DFT-PBEsol run on rhombohedral AlBN2 (space group R3m), -3% equibiaxial strain in (11-20), other strain components zero finished: strain energy per atom = 32.80 meV/atom, mean in-plane normal stress in the tension-positive convention = -22.64 GPa
PET-OMAD-S (machine-learned potential) run on cubic zinc monosulfide, +6.75% shear, axes [001] and [110] finished: strain energy per atom = 12.96 meV/atom, shear stress = 3.206 GPa
PET-OMAD-S (machine-learned potential) run on zinc-blende cadmium(II) telluride (space group F-43m), ε_biax = -0.5% in the (110) plane finished: strain energy per atom = 0.330 meV/atom, mean in-plane normal stress in the tension-positive convention = -0.315 GPa
GFN1-xTB (tight binding) run on rock-salt PbSe (space group Fm-3m), -3% uniaxial strain along [001] finished: strain energy per atom = 23.13 meV/atom, σ_uniaxial (tensile > 0) = -10.01 GPa